Computed values

HSE06+D3(BJ) gives tetragonal FeMnS2 (space group P-4m2) a magnetic moment of 1.75 μB/atom.
r2SCAN predicts that GdBi (space group Fm-3m) has a magnetic moment of 3.50 μB/atom.
HSE06 gives the (100) surface of Fe3N2 (space group Pnma) (5.7 Å film) a magnetic moment of 1.77 μB/atom.
HSE06 predicts that monoclinic Al4CuPtEu2 (space group Pm) has a magnetic moment of 1.84 μB/atom.
PBEsol gives orthorhombic FeTiTa (space group Imma) a magnetic moment of 0.14 μB/atom.
HSE06 gives the (100) surface of SrCuCrAs2 (space group I-4m2) (6.0 Å film) a magnetic moment of 0.60 μB/atom.
LDA (VWN) predicts that AuCu3-type Pb3U (space group Pm-3m) (remark: not the ground state) has a magnetic moment of 0.61 μB/atom.
PBEsol gives cubic Mn2NbZr (space group Fm-3m) a magnetic moment of 0.10 μB/atom.
PBEsol gives the tetragonal AlFe2 (110) surface (space group I41/amd) (6.3-Å-thick slab) a magnetic moment of 1.45 μB/atom.
r2SCAN predicts that the (110) surface of Ti3TaCoAl5 (space group P4mm) (7.9 Å film) has a magnetic moment of 0.28 μB/atom.
HISS predicts that orthorhombic Al5NiRh6 (space group Cmmm) has a magnetic moment of 0.09 μB/atom.
PBEsol gives the (0001) face of hexagonal neptunium triiodide (NpI3) (space group P63/m) (9.1-Å-thick slab) (remark: not the ground state) a magnetic moment of 1.00 μB/atom.